Calculations on the gas-phase reaction e + HfCl(NH2)2 → NH2⁺ + HfCl(NH2) + 2e with PBE0-D3(BJ)//ωB97X-D3(BJ) (remark: not checked against measurements; the spin-orbit correction may lower a closed shell slightly too much) yield a minimum energy thermochemically required for the reaction at 0 K of 15.57 eV.

Calculations on the 180° domain wall on (100) in polar orthorhombic (Pca21) HfO2 (with the tetragonal pattern kept and the polar layers shifted by half a cell, at -3% biaxial strain across the polar axis) with r²SCAN (remark: not checked against measurements) yield a domain wall energy density of 607.3 mJ/m², a rigid-wall hopping barrier for one step, O staying in its cation tetrahedron of 14.1 mJ/m² and a polarization discontinuity across the wall, O retained in its cation tetrahedron of 124.2 μC/cm².

Calculations on the dissociation of an isolated PClBr2 molecule into PClBr and Br⁻ upon capture of a free electron with PBE0-D3(BJ)//ωB97X-D3(BJ) (remark: not checked against measurements) yield a minimum energy thermochemically required for the reaction at 0 K of -0.67 eV.

Calculations on boron on a lattice site paired with cobalt in an interstitial position in Si (charge 0, spin 1, about C3v symmetry, nucleus: Si with 4 Si at 2.36 to 2.41 Å and 1 Co at 2.44 Å, 2.44 Å from the atom with the most spin, mean of 3 alike) with r²SCAN on HSE06 geometries (remark: the isotropic part lacks core polarization) yield a ²⁹Si isotropic hyperfine coupling constant of -12.7 MHz and an anisotropic ²⁹Si hyperfine constant b (A∥ = a + 2b) of 1.69 MHz.

With PBE0-D3(BJ), we obtain for the gas-phase reaction W(OMe)6 + H2O → W(OH)(OMe)5 + MeOH (remark: not checked against measurements; the barrier from the reactants' complex may be much higher) a one-step barrier height in enthalpy at 298 K with respect to the free reactants of 57.0 kJ/mol and a ΔS^‡ of the elementary step at 298 K and 1 bar, vs. separated reactants of -189 J/(mol K).

Calculations on an O atom (bonded to 1 In and 3 Zn at 1.89 to 2.11 Å) in a-InGaZnO4 obtained at a quenching rate of 270 K ps⁻¹ (quenched structure 7, no defects) with r²SCAN (remark: such values missed their lab check; a learned potential made the glass) yield a C_Q(¹⁷O) of -2.11 MHz and a η (EFG) of 0.54.

Calculations on C on O's site in β-Ga2O3 in C2/m (threefold (two tetrahedral Ga neighbors) O site, charge +4, C relaxed off the site, like an interstitial beside a vacancy, no free-carrier scattering, averaged over directions) with r²SCAN + T-matrix and Boltzmann transport (remark: this method missed its lab check on dopants that give free carriers; the defect's scattering is probably a little low; rough, as a distortion around the defect is nearly unstable) yield a defect concentration for a 10% reduction in lattice thermal conductivity at 300 K of 7.2e+18 cm⁻³ and a defect concentration for a 50% reduction in lattice thermal conductivity at 300 K of 1.1e+20 cm⁻³.

Calculations on the reaction O-H* + SiMe3(NMe2) → O-SiMe3* + HNMe2 (first ligand exchange) on dried amorphous SiO2, with strained, exposed Si and 1.4 free OH per nm² (surface cell area 1.45 nm²) with RPBE//r²SCAN+rVV10 (remark: r2SCAN+rVV10 missed its lab check on barriers; a more strongly bound state lies off this path; one patch of a glass that a learned potential made) yield an E_a from the adsorbed state of 0.55 eV and an overall reaction barrier, maximum energy rise from any state to a subsequent state, including product desorption of 0.76 eV.

Calculations on bismuth substituting for tungsten in 2H-WS2 (using elemental reference phases for the atomic chemical potentials) with HSE06 (remark: not converged with the cell's size; a lower state may be missing; a hybrid suits this metal reservoir poorly; not checked against measurements) yield a formation energy for E_F in the middle of the band gap of 6.25 eV, a thermodynamically stable charge state at E_F = E_VBM + E_g/2 of -1 e and a defect formation energy at the valence band maximum (q = -1) of 7.05 eV.

Calculations on the 14 non-hydroxyl O atoms (those within 4 Å of the defect) at interstitial H (charge -1; as a hydroxyl; nearest metals Ga at 2.4 Å, Zn at 2.6 Å, Zn at 2.8 Å, In at 2.9 Å and Ga at 3.0 Å) in amorphous In-Ga-Zn-O (In:Ga:Zn = 4:2:3) with r²SCAN (remark: not checked against measurements; a learned potential made the glass; metals trap two of the electrons, and in HSE06 such forms are almost never as stable as charge +1; without the cell's charged background, about 0.2 eV higher per unit of positive charge) yield an average initial-state O 1s core-level binding energy shift relative to the same atoms in the defect-free structure of 0.02 eV.

Calculations on a fluorine vacancy paired with hydrogen in an interstitial position in alpha-CaF2 (charge state 0) with r²SCAN (remark: the H fills the vacancy) yield an avg. Bader charge (4 Ca sites, 2.4 Å from defect center) of 1.67 e, an avg. Bader charge (6 F sites, 2.7 Å from defect center) of -0.85 e and an avg. Bader charge (5 F sites, 3.8 Å from defect center) of -0.85 e.

Calculations on single Ag atom on freestanding single-vacancy (SV) graphene, one C atom removed with r²SCAN+rVV10 (remark: this method missed its lab check) yield an E_ads at the most favorable site, referenced to the isolated atom, positive for binding of 2.04 eV, a ΔE_TS for atom permeation, referenced to the gas-phase atom of 0.90 eV, an energy relative to bulk Ag at its deepest site of 1.13 eV, an E_f of the penetration transition state (μ_Ag = bulk Ag) of 4.07 eV, an energy at the global minimum site vs. adatom on the pristine sheet of -1.76 eV and an energy at the through-sheet saddle point with respect to an adatom on the defect-free sheet of 1.18 eV.

With r²SCAN+rVV10, we obtain for the reaction Hf(MeCp)2Me(OMe) → C14H19HfO* + H* (by C-H scission; Hf(MeCp)2Me(OMe) = methoxo(methyl)bis(methylcyclopentadienyl)hafnium) at a full inhibitor layer of bis(dimethylamino)dimethylsilane (bound by SiMe2(NMe2)2 → SiC6H17N2* + ½ H2; 1.9 per nm²) on clean (0001) facet of Ru (1.57 nm² surface unit cell) (remark: the inhibitors move aside, over an unknown barrier) a reacting C–H bond distance at the saddle point of 1.52 Å, a reacting H–Ru bond distance at the saddle point of 2.10 Å and a reacting C–Ru bond distance at the saddle point of 2.34 Å.

Calculations on the reaction [C5H4N]* + HfCp(NMe2)3 → NMe2* + [C5H4N]Hf(C5H5)(NMe2)2* (HfCp(NMe2)3 = (cyclopentadienyl)tris(dimethylamido)hafnium) at a full inhibitor layer of pyridine (bound by pyridine → C5H4N* + ½ H2; 4.7 per nm²) on clean (111) facet of Cu (cell footprint 1.48 nm², gas pressure set to 10 Pa) with transition-state theory on optB88-vdW//r²SCAN+rVV10 (remark: not checked against measurements; from a constrained structure, not a true saddle; the final products' energy is unknown; with estimated vibrations) yield a base-10 logarithm of the per-site net rate in s⁻¹ at 150 °C, assuming no competing reactions of -56.9, a base-10 logarithm of the per-site net rate in s⁻¹ at 250 °C, assuming no competing reactions of -46.5 and a base-10 logarithm of the per-site net rate in s⁻¹ at 350 °C, assuming no competing reactions of -39.4.

Calculations on monoclinic P21/c Hf0.5Zr0.5O2 with 18.8% cation-site Sb doping and 4.69% of O sites vacant for charge compensation (unstressed, disorder represented by a single Hf13Zr13Sb6O61 quasirandom cell) with HSE06 on r²SCAN+rVV10 geometries (remark: not checked against measurements) yield a ΔE_HOMO relative to the polar Pca2_1 phase, aligned at the anions of 0.23 eV and a conduction band minimum relative to that of the polar Pca21 phase (aligned at the anions) of -0.40 eV.

With binary-encounter-Bethe (BEB) theory on Hartree-Fock orbitals with an ωB97M-V threshold, we obtain for gaseous AlCl(NCO) (name: chloro(isocyanato)aluminium) (remark: not checked against measurements) a total ionization cross section at an incident electron energy of 10 eV of 0.190 Å², a total ionization cross section at an incident electron energy of 12 eV of 0.454 Å², a total ionization cross section at an incident electron energy of 15 eV of 1.41 Å², a total ionization cross section at an incident electron energy of 20 eV of 3.47 Å², a total ionization cross section at an incident electron energy of 30 eV of 6.55 Å² and a total ionization cross section at an incident electron energy of 50 eV of 9.11 Å².

With ωB97M-V/SMD//B3LYP-D4, we obtain for the aqueous cleavage of the Si-N bond of Si(NH2)3-NHSiH3 (a cluster model of silicon nitride) by HF (3 further explicit waters, etchant at 1 mol/L, associative path) (remark: this method missed its lab check) a relative free energy of the product complex (PC) at 25 °C, with the sum of the isolated reactants set to zero of -78.0 kJ/mol.

With r²SCAN, we obtain for polar orthorhombic (Pca21) Hf0.5Zr0.5O2 with Ge on 9.38% of the cation sites (stress-free, one Zr15Hf14Ge3O64 SQS, homogeneous ferroelectric reversal, oxygen shifting across the cation planes via the Pbcm phase) (remark: not checked against measurements) a polarization reversal barrier of 193.9 meV per formula unit, an end-point energy difference of the switching path (final minus initial) at fixed dopant arrangement of -1.4 meV per formula unit and a P_sp (half the switching charge along c) of 84.6 μC/cm².

Calculations on the dissociation of adsorbed SiH3SiH2 into adsorbed SiH3 and SiH2 on Si-terminated C49 TiSi2(021) (lattice parameters a < c < b) with harmonic transition-state theory on rev-vdW-DF2 (remark: this method missed its lab check on barriers) yield a log10 of the forward rate coefficient in s⁻¹ at 200 °C of 8.5, a log10 of the forward rate coefficient in s⁻¹ at 300 °C of 9.3, a log10 of the forward rate coefficient in s⁻¹ at 400 °C of 9.8 and a log10 of the reverse rate constant in s⁻¹ at 300 °C, per site at unit coverages of 5.1.

With r²SCAN+rVV10, we obtain for tetragonal (P42/nmc) ZrO2 (clamped to the polar phase's (111) plane at -3% biaxial strain, in its own lowest orientation) (remark: the tetragonal cell is distorted, and is tetragonal only on average) a Zr effective coordination number of 6.1, a d_mean(Zr), bond length of 2.127 Å, an O effective coordination number of 3.1 and a d_mean(O), bond length of 2.130 Å.

With r²SCAN, we obtain for zinc-blende SiC (3C, F-43m) with 3.7% P substitution on the Si sublattice (1.8×10²¹ dopants/cm³) (periodic charge-neutral doping, pristine r2SCAN lattice constants, SOC not included) (remark: not checked against measurements) an E_F − E_C (rigid-band approximation, undoped host at the same electron concentration) of 0.711 eV and a D(E_F) for rigid bands of the pure host at matched electron density of 4.3e+21 per eV per cm³.

With HSE06 on r²SCAN+rVV10 geometries, we obtain for polar orthorhombic (Pca21) ZrO2 with La on 12.5% of the cation sites and compensating vacancies on 3.12% of the O sites, with the dopants filling adjacent cation planes in turn, normal to the polar phase's a axis (stress-free, Zr28La4O62 cell, lowest unconstrained path found for polarization reversal in 32 formula units) (remark: not checked against measurements; a more distorted form of the stress-free polar phase is lower) a polarization reversal barrier of 66.6 meV per formula unit.

With r²SCAN, we obtain for a Zn atom (bonded to 4 O; 3.59 Å from the defect) at an O vacancy holding two H (charge +2; as one H on metal and a hydroxyl; the missing O was bonded to 2 In and 2 Zn; nearest metals In at 2.0 Å, Zn at 2.5 Å, In at 2.8 Å, Zn at 3.1 Å and Zn at 3.5 Å) in amorphous In-Ga-Zn-O (In:Ga:Zn = 1:1:2) (remark: such values missed their lab check; a learned potential made the glass) a ⁶⁷Zn NMR quadrupolar coupling parameter C_Q of 20.9 MHz and a η (EFG) of 0.32.

With ωB97M-V/C-PCM//B3LYP-D4 with no outer waters, we obtain for the aqueous equilibrium [Hf(C3H2O4)(OH)2(H2O)3] + C3H4O4 ⇌ [Hf(C3H2O4)2(H2O)3] + 2 H2O (ligand, in any protonation state: malonate) (remark: not checked against measurements, and ωB97M-V/SMD's mean absolute error on binding constants is 8.1 log units) a logarithmic equilibrium constant log K at 25 °C of 4.6.

With r²SCAN+rVV10 on rev-vdW-DF2 geometries, we obtain for an ordered monolayer of the thiol C6H6S (R-SH → RS* + ½ H2, R = phenyl) on bare Pt(111) (remark: not checked against measurements; a small difference, which magnifies errors) a reaction energy ΔE_r per molecule inserted into the monolayer (from 3.75 to 4.28 molecules/nm², negative if downhill) of -0.6 eV and a reaction energy ΔE_r per molecule inserted into the monolayer (from 4.28 to 5.00 molecules/nm², negative if downhill) of -0.9 eV.

With PBE0-D3(BJ) on r²SCAN+rVV10 geometries, we obtain for the reaction Si-CH3 + H2O → Si-OH + CH4 of one molecule with one Si-CH3 bond in a-SiCN:H with 39 at.% H (modeled as Si36N22C28H54) (for cleavage of one typical 1.87 Å bond between the attacked Si center with 1 H and 3 C ligands and a leaving C connected to 3 H and 1 Si at 105, 113 and 114 degrees to that bond) (remark: barely checked against measurements; the glass is a bond-switching model; probably about 0.2 eV too low, to judge by coupled cluster on molecules) a transition-state energy relative to the gas-phase molecule and pristine glass of 2.05 eV and a barrier to reaction from the molecule's energetically most favourable state beside the bond of 2.46 eV.

With HSE06, we obtain for Pt on Ge's site in diamond-cubic Ge in Fd-3m (net spin 0 μB at charge 0 and 1 μB at charge -1) (remark: the spin is unsure; such values missed their lab check) an energy released on relaxing charge state 0 from the equilibrium geometry of charge state -1 to its own of 0.15 eV, a Huang–Rhys factor in charge state 0, starting from the geometry of charge state -1 of 17, a 1D effective phonon energy ħΩ, charge 0, 0/-1 CCD of 9 meV, an energy released on relaxing charge state -1 from the equilibrium geometry of charge state 0 to its own of 0.11 eV, a Huang–Rhys factor in charge state -1, starting from the geometry of charge state 0 of 15 and a 1D effective phonon energy ħΩ, charge -1, 0/-1 CCD of 7 meV.

With rev-vdW-DF2, we obtain for HCHO(ads) → CH2(ads) + O(ads) on the Mo(110) surface (remark: not checked against measurements) a ΔE of reaction with adsorbates at infinite separation of -1.52 eV.

Calculations on an O vacancy in amorphous In-Ga-Zn oxide (In:Ga:Zn = 2:1:2) (mean over 3 sites with 2 In + 2 Zn around the O site) with HSE06 (remark: a learned potential made the glass; not checked against measurements; the RPA puts such levels lower in energy; leaves out sites that trap nothing; some of its traps are shallow in r2SCAN, and may ionise in a larger cell) yield a (2+/0) CTL below the CBM of -0.73 eV, an energy separation E_C − E_T for the +2/0 transition, each charge state having made any downhill hop of -0.73 eV and an E_c − E_t(+2/0), both charges kept at one site of -0.20 eV.

With HSE06, we obtain for phosphorus in an interstitial position in InN (using elemental reference phases for the atomic chemical potentials) (remark: an unsure finite-size correction; a lower state may be missing; the guest may have taken a host atom's site; not checked against measurements) a formation energy for E_F in the middle of the band gap of -0.08 eV, a thermodynamically stable charge state at E_F = E_VBM + E_g/2 of 5 e and a defect formation energy at the valence band maximum (q = +5) of -1.78 eV.

Calculations on [CaF(OH)(H2O)6] in water (distorted square antiprismatic, singlet) with ωB97M-V/SMD//B3LYP-D4 with no outer waters yield a HOMO eigenvalue of -10.058 eV, an orbital energy of the possibly diffuse LUMO of 0.486 eV, a solvation energy from a continuum solvent model of -180.3 kJ/mol and a total dipole μ_tot of 7.42 D.

With r²SCAN, we obtain for the (110) surface of C in Fd-3m (18.9 Å slab, with a stepped cut in a cell of 2.52 × 7.12 Å) a work function φ of 4.79 eV. Experiment gives C (diamond, Fd-3m) a work function of 4.8 eV (photoelectric).